Computed values

At the revPBE+D3 level, the (11-20) hexagonal NaAuSe surface (space group P63/mmc, hexagonal) (thickness t = 6.6 Å) shows an electron affinity of 3.31 eV.